First-principles data

Li4CuAl3O8 (R-3m) by DFT (r2SCAN) => E_f -2.54 eV per atom
Sc3SiN2 (P6_3/mmc) by DFT (r2SCAN) => E_f -1.65 eV per atom
Zr3BiTe (P4/nmm) by DFT (r2SCAN) => E_f -0.54 eV per atom
Cu8ScGa7O16 (C2/m) by DFT (r2SCAN) => E_f -1.63 eV per atom